Calculated properties

(111) cubic intermetallic TiW3 surface (Fm-3m, #225), top layer Ti, then W and, on the other side, top layer W, then W and W by r2SCAN meta-GGA → mean surface energy 3.34 J/m², mean tensile surface stress averaged over directions 1.8 N/m
AlSb (aluminium antimonide), Mg replacing Al (MgAl) by r2SCAN+rVV10 with HSE06 band edges → transition level above valence band (0/-1) 0.06 eV, transition level below conduction band (0/-1) 1.71 eV
tetragonal BaS3 (barium trisulfide) (P-421m, #113), Cl replacing S (ClS), 4e site, x = 0.18, y = 0.68, z = 0.48, in the growth limit that most favours the defect by r2SCAN+rVV10 with HSE06 band edges → formation energy with Fermi level in mid gap 1.03 eV
trigonal strontium zinc antimonide SrZn2Sb2 (P-3m1, #164), C replacing Sb (CSb), optimal growth conditions for forming the defect by r2SCAN+rVV10 with HSE06 band edges → formation energy with Fermi level at valence band top (charge 0) 3.01 eV, formation energy with Fermi level at valence band top (charge -1) 3.03 eV
(11-1) monoclinic Cu2B2SeS3 surface (C2, #5), top layer Se, then CuB, from the bulk band edges by r2SCAN meta-GGA → ionization energy 5.15 eV
cubic ordered Mg0.75Zn0.25Se (P-43m, #215), interstitial Se (Se_i) by r2SCAN+rVV10 with HSE06 band edges → unpaired electrons (charge +1) 1, unpaired electrons (charge 0) 0.00, unpaired electrons (charge -2) 0.00
monoclinic AlTaO4 (aluminum orthotantalate) (C2/m, #12), Ta on the Al site (TaAl) by r2SCAN with HSE06 band edges → unpaired electrons (charge +2) 0.00, unpaired electrons (charge +1) 1, unpaired electrons (charge 0) 0.00, unpaired electrons (charge -1) 1
Be2PN3 (Cmc21), (100) surface, ending in Be over N, from the bulk band edges by HSE06 hybrid DFT → electron affinity 0.95 eV
La15GdO24 (C2), (110) surface, ending in O over LaO, from the bulk band edges by r2SCAN meta-GGA → ionization energy 4.53 eV
Hf2N2S (Immm), (011) surface, ending in N over Hf by r2SCAN meta-GGA → outer atoms move out from slab middle (N) -0.07 Å
monoclinic K2(OH)Br (P21/m, #11), interstitial H (H_i) by r2SCAN with HSE06 band edges → unpaired electrons (charge +1) 0.00, unpaired electrons (charge 0) 1, unpaired electrons (charge -1) 0.00
cubic Zn4P6ON12 (I-43m, #217), N vacancy (VN), equilibrated with the crystal's decomposition phases by r2SCAN with HSE06 band edges (remark: further charges may be stable) → formation energy with Fermi level in mid gap 2.32 eV
Si2N2O (Cmc21), O on N's site next to interstitial H by r2SCAN meta-GGA (remark: O_N–H_i(+2) is lower with its parts further apart) → metastable transition level above valence band (+2/+1) 2.49 eV
α-quartz SiO2 (P3221), S on O's site next to interstitial Na by r2SCAN meta-GGA (remark: S_O–Na_i(+3) may not be converged; the host may rearrange around S_O–Na_i(+3); S_O(+2) may not be converged; the host may rearrange around S_O(+2)) → binding energy (positive if they attract) (S_O(+2) + Na_i(+1) → S_O–Na_i(+3)) -1.74 eV
monoclinic vanadium telluride V3Te4 (C2/m, #12), neutral vanadium vacancy (Vac_V), Wyckoff 2a, (x, y, z) = (0, 0, 0), V-rich chemical potentials by r2SCAN meta-GGA → unrelaxed formation energy 1.31 eV, change of net moment -4.9 μB
cubic barium zinc molybdenum oxide Ba2ZnMoO6 (Fm-3m, #225), Co replacing Zn (CoZn) by r2SCAN with HSE06 band edges (remark: further charges may be stable) → transition level above valence band (0/-1) 3.05 eV, transition level below conduction band (0/-1) 0.58 eV
orthorhombic yttrium ruthenium silicide YRuSi (Pnma, #62), neutral Si vacancy (VSi), Si-rich chemical potentials by r2SCAN meta-GGA → unrelaxed formation energy 4.12 eV, change of net moment 0.0 μB
(010) β-NaFeO2-type magnesium silicon nitride surface, top layer N, then MgSi, from the bulk band edges by r2SCAN meta-GGA → electron affinity 1.08 eV
beta-Si3N4 (P63/m), Al on Si's site next to Al on Si's site by HSE06 hybrid DFT (remark: shallow levels aren't counted) → highest stable charge 0 e, lowest stable charge -2 e
chalcopyrite In0.5Al0.5As (I-42d, #122), interstitial Al (Al_i) by r2SCAN+rVV10 with HSE06 band edges → zero phonon line (electron capture at charge +3) 0.95 eV, relaxation energy (electron capture at charge +3) 0.08 eV, emission peak if radiative (electron capture at charge +3) 0.87 eV, emission width at 300 K (electron capture at charge +3) 0.15 eV
(10-1) triclinic Ga27As26N surface (P1, #1), top layer Ga8As9, then Ga, from the bulk band edges by r2SCAN meta-GGA → electron affinity 4.47 eV
zinc-blende Si0.5Ge0.5, F–vacancy defect pair (F_i–V_Ge), alloy with ordered site occupancy by HSE06 hybrid DFT (remark: v_Ge–F_i(+1) can rearrange into a lower defect; v_Ge–F_i can rearrange into a lower defect; v_Ge(0) can rearrange into a lower defect; F_i(+1) can rearrange into a lower defect; F_i can rearrange into a lower defect) → binding energy (positive if they attract) (Fermi level at the valence band's top) 2.28 eV
(10-1) monoclinic Y3VO5(OH)3 surface (P21/m, #11), top layer Y, then O3H2, from the bulk band edges by r2SCAN+U → ionization energy 3.69 eV
Ba3Al4O9 (P-1), neutral O vacancy, site 2i at 0.04 0.79 0.37, O-rich by r2SCAN meta-GGA → formation energy 6.37 eV